{"compound": "LaAuO2 (lanthanum gold oxide)", "space_group": "R-3m", "method": "HSE06", "computed lowest direct bandgap [eV]": 3.82}
{"compound": "Ru2HfSi", "space_group": "Fm-3m", "method": "HSE06", "computed lowest direct bandgap [eV]": 0.92}
{"compound": "InAl4Bi2Sb3 (indium aluminum bismuth antimonide)", "space_group": "R3m", "method": "HSE06+D3", "computed lowest direct bandgap [eV]": 1.11, "mass per unit volume [g/cm^3]": 5.55, "energy relative to the most stable decomposition products [meV per atom]": 53}
{"compound": "AgAs2 (silver arsenide)", "space_group": "Pca2_1", "method": "HSE06", "computed lowest direct bandgap [eV]": 1.08, "mass per unit volume [g/cm^3]": 6.09, "energy relative to the most stable decomposition products [meV per atom]": 16}